Calculated properties

[La(H3SiO4)(OH)(H2O)6]⁺ in aqueous solution, square antiprismatic, singlet, ligand bound by 1 O, protonated at O ×3; ligand, in any protonation state: silicate by B3LYP-D4/C-PCM with 12 explicit outer waters -> average La–O(ligand) bond length 2.439 Å, d_avg(La–OH) 2.485 Å, mean lanthanum–oxygen distance for inner-sphere water ligands 2.713 Å, number of H-bonds donated by the solute to the outer waters 12, number of hydrogen bonds accepted from outer-sphere water molecules 8